DFT results

Compound, Space group, Functional, Computed smallest direct gap [eV]
GeSi6C7, I-4m2, GFN1-xTB (tight binding), 2.124